orthorhombic La2AuInTe5 (lanthanum gold indium telluride) (Cmc21, no. 36) | r2SCAN+rVV10 | occupied In 5s band center relative to the valence band maximum: -6.04 eV | In 5p orbital occupancy per atom: 1.8 | Te 5s orbital occupancy per atom: 1.7 | occupied Te 5s band center relative to the valence band maximum: -10.99 eV | Te 5p orbital occupancy per atom: 4.4 | occupied Te 5p band center relative to the valence band maximum: -2.41 eV
orthorhombic SrLuCuTe3 (strontium lutetium copper telluride) (Cmcm, no. 63) | r2SCAN+rVV10 | occupied Te 5s band center relative to the valence band maximum: -11.27 eV | Te 5p orbital occupancy per atom: 4.9 | occupied Te 5p band center relative to the valence band maximum: -2.84 eV
TlSrCuCl4 (P21/m) | r2SCAN+rVV10 | occupied Cl 3p band center relative to the valence band maximum: -3.71 eV
demicheleite-(Cl) (bismuth sulfide chloride) (Pnma, no. 62) | r2SCAN+rVV10 | occupied Cl 3p band center relative to the valence band maximum: -2.22 eV
monoclinic KNaTlCl3 (potassium sodium thallium chloride) (P21/m, no. 11) | r2SCAN+rVV10 | occupied Cl 3p band center relative to the valence band maximum: -1.49 eV
tetragonal CdMgGe2P4 (I-4, no. 82) | DFT-r2SCAN | occupied P 3p band center relative to the valence band maximum: -2.52 eV
orthorhombic AuGdBaSe2S (Cmcm, no. 63) | r2SCAN+rVV10 | occupied Au 5d band center relative to the valence band maximum: -3.87 eV | Se 4p orbital occupancy per atom: 4.9 | occupied Se 4p band center relative to the valence band maximum: -2.38 eV | S 3p orbital occupancy per atom: 4.9 | occupied S 3p band center relative to the valence band maximum: -3.23 eV
monoclinic PdGa2I8 (palladium gallium iodide) (C2/m, no. 12) | r2SCAN+rVV10 | occupied I 5p band center relative to the valence band maximum: -1.82 eV